Calculated properties

We ran PBE0-D3(BJ) on r2SCAN+rVV10 geometries on one Ar atom in low-density a-SiO2 (at one cell's bottleneck, in a ring of 9 Si and 9 O atoms, centred 2.61 Å from the nearest atom of the undisturbed glass, closest contact Ar to O 2.83 Å) (remark: not checked against measurements; the glass is a bond-switching model) and found that its permeation barrier (highest point on the lowest-barrier path through the glass, relative to the free gas) is 0.10 eV and its diffusion barrier (highest point on the lowest-barrier path through the glass, relative to the lowest-energy site) is 0.32 eV.
When one He atom in organosilica glass (SiCOH) with Si:CH3 = 3:2 (model composition Si27C18O45H54) (at one cell's bottleneck, centred 1.77 Å from the nearest atom of the undisturbed glass, closest contact He to H 2.18 Å) is calculated with r2SCAN on r2SCAN+rVV10 geometries (remark: not checked against measurements; the glass is a bond-switching model), the permeation barrier (highest point on the lowest-barrier path through the glass, relative to the free gas) is 0.12 eV and the diffusion barrier (highest point on the lowest-barrier path through the glass, relative to the lowest-energy site) is 0.12 eV.